DFT results

Calculations on *CHCHCH(O)CHCCC → *CCHCH(O)CHCCC + *H over Ru(10-11) with harmonic transition-state theory on rev-vdW-DF2 (remark: this method missed its lab check on barriers) yield a log10 of the forward rate constant in s⁻¹ at 200 °C of 11.5, a log10 of the forward rate constant in s⁻¹ at 300 °C of 11.8, a log10 of the forward rate constant in s⁻¹ at 400 °C of 12.0 and a log10 of the reverse rate constant in s⁻¹ at 300 °C, per site at unit coverages of 4.5.

With harmonic transition-state theory on RPBE//rev-vdW-DF2, we obtain for the reaction Mo(CH2CHCH2)Cp(CO)* → Mo(CH2CHCH2)(CO)* + (Cp)* on Mo(321) (remark: the saddle is mainly another motion than the bond's breaking) a log10 of the forward rate constant in s⁻¹ at 200 °C of 11.1, a log10 of the forward rate constant in s⁻¹ at 300 °C of 11.4, a log10 of the forward rate constant in s⁻¹ at 400 °C of 11.6 and a log10 of the reverse rate constant in s⁻¹ at 300 °C, per site at unit coverages of 2.0.